Computed values

monoclinic InGaZnO₄ [P2/m], Co dopant on a Ga site, with its cations ordered, net spin 4 μB at charge 0 and 3 μB at charge -1
functional: r2SCAN + one-dimensional multiphonon theory with HSE06 coupling
remark: from an extrapolated curve; other routes probably dominate; such values missed their lab check badly, and real capture can be far faster
hole capture cross section by direct multiphonon emission at 300 K for the defect in charge state -1: 1.8e-16 cm²

MoO(CH₃)Cl₂* dissociation to MoO(CH₃)Cl* + Cl* at the (110) surface of molybdenum
functional: harmonic transition-state theory on r2SCAN+rVV10//rev-vdW-DF2
remark: the same calculation in rev-vdW-DF2 missed its lab check on barriers; a bond is so stretched that an adsorbate may be little more than its pieces
log10(k1/s⁻¹), forward step, T = 200 °C: 10.4
log10(k1/s⁻¹), forward step, T = 300 °C: 10.8
log10(k1/s⁻¹), forward step, T = 400 °C: 11.0

theta-Al₂O₃, Ge interstitial migration, path: the lowest for long-range travel along one line, charge 0
functional: hybrid DFT (HSE06)
remark: not checked against measurements
ΔP_min, lowest principal value of the transition-state elastic dipole tensor less the orientational average of the ground-state one (P > 0 for expansion): -7.3 eV
intermediate principal value of the saddle-point elastic dipole tensor relative to the orientation-averaged ground state (positive = expansive): -4.9 eV
max. principal value of the migration dipole tensor, transition state minus orientational average of the ground state (> 0 for expansion): 5.8 eV

Ge (Fd-3m) with In on 3.12% of the Ge sites (1.4×10²¹ cm⁻³), periodic array of neutral dopants, at the undoped r2SCAN lattice, no spin-orbit coupling, conduction band edge taken at L
functional: DFT (r2SCAN)
remark: not checked against measurements
rms hole–impurity matrix element times supercell volume at momentum transfer 0.78 Å⁻¹, 0.40 eV from the band edge: 120 eV Å³

fourth transition state in the aqueous cleavage of the Si-N bond of SiF3-NHSiH3 (a cluster model of silicon nitride) by HF with acetic acid, 3 further explicit waters, etchant at 1 mol/L, its parts already together, associative path; at this point: Si-N breaks and H transfer
functional: ωB97M-V/SMD//B3LYP-D4
Si-N Wiberg bond order (bond to the leaving group): 0.04
partial charge on the central Si from IAO population analysis: 2.04 e
q_IAO(leaving N): -1.02 e

fragmentation of a free NS molecule into atomic nitrogen and the S⁻ anion upon electron capture
functional: CCSD(T)//ωB97X-D3(BJ)
remark: not checked against measurements
thermodynamic threshold (T = 0 K): 2.68 eV

clean RuAl(110) surface, surface Ru atom (bonded to 6 Al and 4 Ru, and to O of the adsorbate; 0.2 Å above the adsorbate-free surface's top heavy atom; one of 2 alike) beside intact adsorbed O2, coverage 1.00 per nm²
functional: PBEsol ΔSCF on r2SCAN+rVV10 geometries
remark: its lab check passed, but had no case like this; at best metastable, as a reacted form is lower
Ru 3d5/2 relative binding energy (substrate line set to zero): 0.57 eV

gaseous Re(NMe2)⁺, sextet, cation of: (dimethylamido)rhenium
functional: PBE0-D3(BJ)//ωB97X-D3(BJ)
remark: a ground state's spin is unsure
electronic spin-state splitting E_quartet − E_sextet: 0.32 eV

amorphous In-Ga-Zn-O (In:Ga:Zn = 1:1:2), O atom (bonded to 1 In, 1 Ga and 2 Zn; 3.20 Å from the defect) at an O vacancy holding one H (charge +1; as H on metal; the missing O was bonded to 1 In, 1 Ga and 2 Zn; nearest metals In at 2.0 Å, Zn at 2.3 Å, Zn at 2.4 Å, Ga at 2.7 Å and Zn at 3.5 Å)
functional: DFT (r2SCAN)
remark: not checked against measurements; a learned potential made the glass; includes a lasting rearrangement of the glass; without the cell's charged background, about 0.2 eV higher per unit of positive charge; with the core hole its sign may differ
initial-state O 1s binding energy relative to the average for oxygen in the defect-free film: 0.10 eV
defect-induced initial-state shift in the O 1s binding energy of the same atom: -0.03 eV

Cu(111) (clean surface), surface Cu atom (bonded to 9 Cu, and to O of the adsorbate; level with the adsorbate-free surface's top heavy atom; one of 3 alike) beside intact adsorbed OH, coverage 1.14 per nm²
functional: r2SCAN on r2SCAN+rVV10 geometries
ground-state q_Bader(Cu): 0.19 e
Bader atomic charge q(Cu) in the core-hole final state, hole charge counted: 0.68 e

amorphous Si₃N₄ with 4.3×10¹⁴ cm⁻² NH₂ and 4.3×10¹⁴ cm⁻² NH, reaction Ru(tmm)(CO)3 → Ru(tmm)(CO)2* + CO (Ru(tmm)(CO)3 = tricarbonyl(trimethylenemethane)ruthenium) at a full inhibitor layer of butyltrihydroxysilane (bound by Si(nBu)(OH)3 + NH2* → SiC4H11O3* + NH3; 3.4 per nm²), 1.16 nm² cell, gas at 10 Pa
functional: transition-state theory on HSE06-D3(BJ)//r2SCAN+rVV10
remark: not checked against measurements; from a constrained structure, not a true saddle; its edge-sharing tetrahedra may be unusually reactive; one patch of a glass that a learned potential made; the final products' energy is unknown; the slab has a lower form; with estimated vibrations
log10 of the net turnover frequency in s⁻¹ at 150 °C, neglecting competing reactions: -48.4
log10 of the net turnover frequency in s⁻¹ at 250 °C, neglecting competing reactions: -39.2
log10 of the net turnover frequency in s⁻¹ at 350 °C, neglecting competing reactions: -32.9

the gas-phase dissociative ionization e⁻ + OsO2F → OsOF + O⁺ + 2 e⁻
functional: CCSD(T)//ωB97X-D3(BJ)
remark: not checked against measurements; a large triples correction
thermodynamic threshold (T = 0 K): 19.58 eV